Calculated properties

The reaction N-H* + TiCp(NMe2)3 → N-Ti(C5H5)(NMe2)2* + HNMe2 (first ligand exchange) on β-Si3N4(0001) with 6.0 NH2 and 6.0 NH per nm² (1.50 nm² cell) was studied in r2SCAN+rVV10 (remark: so low a frequency is only rough), where its lower bound on the magnitude of the TS imaginary frequency equals 164 cm^-1.
Within r2SCAN+rVV10, the reaction O-VO(OiPr)2* + H2O + H2O → O-VO(OH)(OiPr)* + iPrOH + H2O (co-reactant's ligand exchange; following O-H* + VO(OiPr)3 → O-VO(OiPr)2* + iPrOH; the grafted V is bonded to one O of the surface) on low-cristobalite SiO₂(101) with 4.9 single silanol groups per square nanometre (lateral cell area of 1.63 nm²) is found to have a lower bound on ν_imag at the transition state of 306 cm^-1.
Within r2SCAN+rVV10, the etch step (*Ge)2(*GeH)Ge(OH) + HF(g) + H2O(g) → (*Ge)(*GeH)GeF(OH) + *GeH + H2O(g) (HF breaking the Ge-Ge back bond, with H2O as the proton's relay) on (100) face of germanium in the 2×1 reconstruction, with each dimer passivated by one OH and one H and OH confined to one side of the row (at the Ge whose 2.44 Å bond ruptures, initially bound to O at 1.80 Å and to Ge at 2.44, 2.45 and 2.52 Å, lateral cell area 1.28 nm²) is found to have a lower bound on the magnitude of the TS imaginary frequency of 647 cm^-1.
Within r2SCAN+rVV10, the reaction GeH3SiH3(g) + H* → SiH3* + GeH4(g) (exchange with a surface group; the molecule's Si atom gives one of its own H atoms to the leaving group, and takes the surface's) at a surface Si atom on H-covered Si(111) (1.15 nm² cell) (remark: so low a frequency is only rough) is found to have a lower bound on the magnitude of the TS imaginary frequency of 105 cm^-1.
Within r2SCAN+rVV10, the reaction Al(CH3)2* → AlCH3* + CH3* (decomposition of an adsorbed fragment; the group's CH3 moves to a surface Ga atom that is bonded to its site, and its Al atom bonds to a surface P atom that is two bonds from its site) at two bonded surface atoms (Ga-CH3 and P-Al(CH3)2) on (110)-oriented GaP surface, otherwise free of adsorbates (lateral cell size 1.25 nm²) (remark: the surface rearranged as it relaxed; so low a frequency is only rough) is found to have a lower bound on the magnitude of the TS imaginary frequency of 46 cm^-1.
The etch step *OH + *OH → *O + H2O(g) (H2O forming from OH and a neighbouring OH; once the site has reacted with 2 HCl) on adsorbate-free β-Ga₂O₃(010) (1.37 nm² slab model) was studied in r2SCAN+rVV10 (remark: the saddle covers only a later part of the step; the surface is metastable, as it has a lower form; so low a frequency is only rough), where its lower bound on the magnitude of the TS imaginary frequency equals 137 cm^-1.